With GGA-PBEsol, we obtain for the (110) Hf2 Ni1 Ta1 surface (P4/mmm) (8.8 Å thin film) a surface energy γ of 2.06 J m⁻².
With GGA-PBEsol, we obtain for the Ga_Ge defect in thortveitite-type Sc2Ge2O7 (C2/m) (1 of 6 replaced) a net spin magnetisation per cell of 1 Bohr magnetons and a maximum atom-resolved spin moment of 0.208 Bohr magnetons.
With r²SCAN, we obtain for C1 Cu1 N1 Se1 (R3m) a hole conductivity effective mass (directional harmonic mean) of 0.531 mₑ.
Calculations on the (10-10) Al5 Si1 surface (P-62m) (8.4 Å thin film) with HSE12s (remark: doubtful: it includes the strain energy of another functional's geometry) yield a surface energy γ of 1.02 J m⁻².
Calculations on the (010) Br3 In1 Mg1 surface (Pnma) (3.9 Å thin film) with HSEsol yield a theoretical Eg^dir of 4.321 eV.
With GGA-PBEsol, we obtain for the (010) surface of Sr2Zn3O5 (Immm) (6.3 Å film) a VBM depth below vacuum of 4.41 eV.
With LDA, we obtain for the v_S^{0} defect (site 1 of 3) in Ag3 S3 Te1 (P2_1/m) (supercell of 28 atoms) a density of electronic states g(E) within roughly 0.4 eV on either side of the Fermi level of 0.315 states/eV per atom.
Calculations on the (110) surface of Cs2In2As2O (C2/m) (12.1 Å film) with GGA-PBEsol yield a VBM depth below vacuum of 3.38 eV.
With HSE06, we obtain for the O_i^{0} defect in Ba1 F6 Ga1 Na1 (P312) (supercell of 27 atoms) a theoretical maximum bandgap in the neighbourhood of the Fermi energy of 6.593 eV and a theoretical ε(lowest unoccupied) − ε(highest occupied) of 6.593 eV.
With HSE06+D3(BJ), we obtain for a nanosheet of Cr1 S6 V2 (C2/m) (1 ML) a theoretical band gap of 0.00 eV.
Calculations on Fe5 Ir1 (P4/mmm) with HSE06 (remark: doubtful: it includes the strain energy of another functional's geometry) yield an E_f of -0.17 eV per atom.
Calculations on the Ta_Sn defect in Ge1 Hf2 O8 Sn1 (Pm) (1 of 4 replaced) with MACE-MPA-0+D3(BJ) (machine-learned potential) yield a substitution energy E_sub of -3.81 eV.